compound & case & functional & result \\
\hline
aqueous [Au(HSO4)(H2O)] & linear, singlet, ligand bound by 1 sulfuryl O, protonated at sulfuryl O; ligand, in any protonation state: sulfate & ωB97M-V/SMD//B3LYP-D4 with no outer waters & HOMO energy -10.059 eV; LUMO energy (may be a diffuse state) 0.374 eV; continuum solvation energy -153.6 kJ/mol; dipole moment 16.81 D \\
neutral complex [WO(H2PO4)(OH)2(H2O)2] in water & distorted octahedral, doublet, ligand bound by 1 phosphoryl O, protonated at phosphoryl O ×2; ligand, in any protonation state: phosphate & ωB97M-V/SMD//B3LYP-D4 with no outer waters & HOMO energy -8.150 eV; LUMO energy (may be a diffuse state) 0.503 eV; continuum solvation energy -214.7 kJ/mol; dipole moment 18.17 D \\
aqueous-phase [Ti(C2H3O2)2(OH)3]− & distorted octahedral, singlet, ligand bound by 3 carboxyl O; ligand, in any protonation state: acetate & ωB97M-V/SMD//B3LYP-D4 with no outer waters & HOMO energy -10.182 eV; LUMO energy (may be a diffuse state) 0.639 eV; continuum solvation energy -270.2 kJ/mol; dipole moment (about the center of mass) 8.65 D \\
[Ag(C2H8N2)2]⁺ in aqueous solution & roughly tetrahedral, singlet, ligand bound by 4 amine N; ligand, in any protonation state: ethylenediamine & ωB97M-V/SMD//B3LYP-D4 with no outer waters & HOMO energy -8.689 eV; LUMO energy (may be a diffuse state) 0.925 eV; continuum solvation energy -189.7 kJ/mol; dipole moment (about the center of mass) 0.09 D \\
aqueous [Pb(C4H3O6)(H2O)]⁻ & distorted seesaw, singlet, ligand bound by 1 alcohol O, 1 alcohol OH and 1 carboxyl O, protonated at coordinated alcohol O; ligand, in any protonation state: L-tartrate & ωB97M-V/SMD//B3LYP-D4 with no outer waters & HOMO energy -9.057 eV; LUMO energy (may be a diffuse state) 0.613 eV; continuum solvation energy -377.9 kJ/mol; dipole moment (about the center of mass) 22.53 D \\
aqueous-phase [Ce(P2O7)(H2O)6]− & square antiprismatic, doublet, ligand bound by 2 phosphoryl O; ligand, in any protonation state: pyrophosphate & ωB97M-V/SMD//B3LYP-D4 with no outer waters & HOMO energy -8.425 eV; LUMO energy (may be a diffuse state) 0.409 eV; continuum solvation energy -870.0 kJ/mol; dipole moment (about the center of mass) 49.94 D \\
[Hf(C2H3O2)2(OH)4]²⁻ anion in water & distorted pentagonal bipyramidal, singlet, ligand bound by 3 carboxyl O; ligand, in any protonation state: acetate & ωB97M-V/SMD//B3LYP-D4 with no outer waters & HOMO energy -9.858 eV; LUMO energy (may be a diffuse state) 0.928 eV; continuum solvation energy -843.2 kJ/mol; dipole moment (about the center of mass) 10.15 D \\
neutral complex [Mo(C6H6O7)(OH)2(H2O)] in water & distorted octahedral, triplet, ligand bound by 1 alcohol OH and 2 carboxyl O, protonated at carboxyl O and coordinated alcohol O; ligand, in any protonation state: citrate & ωB97M-V/SMD//B3LYP-D4 with no outer waters & HOMO energy -8.802 eV; LUMO energy (may be a diffuse state) -0.017 eV; continuum solvation energy -242.5 kJ/mol; dipole moment 18.96 D \\
[WO3(C2H4NO2)2]²⁻ anion in water & distorted octahedral, singlet, ligand bound by 2 amine N and 1 carboxyl O; ligand, in any protonation state: glycinate & ωB97M-V/SMD//B3LYP-D4 with no outer waters & HOMO energy -9.655 eV; LUMO energy (may be a diffuse state) 0.990 eV; continuum solvation energy -821.9 kJ/mol; dipole moment (about the center of mass) 5.70 D \\
neutral complex [MoO(C3H2O4)(H2O)3] in water & distorted octahedral, singlet, ligand bound by 2 carboxyl O; ligand, in any protonation state: malonate & ωB97M-V/SMD//B3LYP-D4 with no outer waters & HOMO energy -7.773 eV; LUMO energy (may be a diffuse state) 0.564 eV; continuum solvation energy -271.2 kJ/mol; dipole moment 21.59 D \\
aqueous-phase [WOF2(OH)2]− & distorted trigonal bipyramidal, doublet & ωB97M-V/SMD//B3LYP-D4 with no outer waters & HOMO energy -7.495 eV; LUMO energy (may be a diffuse state) 0.873 eV; continuum solvation energy -256.8 kJ/mol; dipole moment (about the center of mass) 3.98 D \\
[Hf(C6H4NO2)(OH)5]²⁻ anion in water & pentagonal bipyramidal, singlet, ligand bound by 1 carboxyl O and 1 ring N; ligand, in any protonation state: picolinate & ωB97M-V/SMD//B3LYP-D4 with no outer waters & HOMO energy -9.654 eV; LUMO energy (may be a diffuse state) 0.484 eV; continuum solvation energy -871.0 kJ/mol; dipole moment (about the center of mass) 16.57 D \\